Simulation summary

| Crystal | Space group | System | Functional | Remark | Density of states within about 0.2 eV of the Fermi level [states/eV per atom] |
|---|---|---|---|---|---|
| Sr6ZnBi2 intermetallic | P-62m, #189 | (10-10) slab, 22.9 Å film | HSE06 hybrid DFT | doubtful | 0.405 |